Simulation summary

c-Si, In-Co pair (In_Si–Co_i), charge 0, spin 1, about C3v symmetry, nucleus: Si with 4 Si at 2.36 to 2.39 Å and 1 Co at 2.73 Å, 2.73 Å from the atom with the most spin, mean of 3 alike / DD-PBE0 on HSE06 geometries / N↑ − N↓ in the atom's Voronoi cell -0.005 electrons
monoclinic ZrO2 (P21/c), Ti on Zr's site next to a vacancy of O, charge +1, spin 1/2, on the O site with 3 Zr at a mean 2.09 Å, about C1 symmetry, nucleus: Zr with 7 O at 2.07 to 2.31 Å, 3.34 Å from the atom with the most spin / DD-PBE0 on HSE06 geometries / N↑ − N↓ in the atom's Voronoi cell 0.003 electrons